DFT results

compound; space group; system; theory; ΔE relative to the P3m1 ordered structure (33% unlike pairs) [meV/atom]
LiGeBiSe3; P3m1; P3m1 order with 50% unlike pairs; GGA-PBEsol; -1.695